First-principles data

DFT-PBEsol predicts that the band of the rock of SiH2 bonded to two Si (the higher in wavenumber of 2 such; one mode per cell) at the reacting site before the step H* + H* → H2(g) (with one atom from each of two neighbouring top atoms that aren't dimerised (SiH-H and SiH-H); each site atom also has an outer H) on H-covered Si(001)-2×1 (2.4 nm² cell) (remark: not checked against measurements; less sure, as it couples to atoms that were held; rough, from few k-points) has an infrared intensity (per cell, summed over both in-plane directions) of 0.0 km/mol. rev-vdW-DF2 predicts that the band of the Si-O stretch of OH bonded to Si (mixed with the motion of the slab's own bonds; the lower in wavenumber of 2 such; 2 modes per cell) at the reacting site before the step O-H* + O-HfCl3* → (O)2HfCl2* + HCl (earlier: HfCl4 binds at O-H and loses Cl as HCl) on amorphous SiO2 with 4.1 OH/nm² (slab model with a cell area of 1.5 nm²) (remark: not checked against measurements; one small patch, and a learned potential made the glass) has an infrared intensity (per cell, field normal to the surface) of 54 km/mol.